According to r²SCAN, Cs$_2$CaTeS (Ima2, #46) (remark: doubtful: the cell and its end members may not have kept one structure) has an energy of mixing from Cs2CaTe2 and Cs2CaS2 in the Ibam structure of 10.10 meV/atom.